Simulation summary

When the complex formed by Zn at the Al position and Be at the Al position in AlN (charge +1, spin 3/2, about Cs symmetry, nucleus: Al with 4 N at 1.87 to 1.90 Å, 1.89 Å from the atom with the most spin, mean of 2 alike) is calculated with r²SCAN on HSE06 geometries (remark: a lower, rearranged state exists; a state with opposed spins is lower; the ground state is unsure), the ²⁷Al CQ is 4.59 MHz and the spin-up minus spin-down electron count in the atom's Voronoi cell is -0.003 electrons.